{"formula": "α-GaN", "case": "Cd_{Ga}–V_{Ga} pair, total spin moment of 3 μB in the -1 charge state and 2 μB in the -2 charge state", "xc": "HISS + one-dimensional multiphonon theory with HSE06 coupling", "remark": "the spin is unsure; the pair isn't bound at some charges; from an extrapolated curve; other routes probably dominate; such values missed their lab check badly, and real capture can be far faster", "direct multiphonon capture cross-section at 300 K (hole capture at charge -2) [cm²]": 1.9e-20}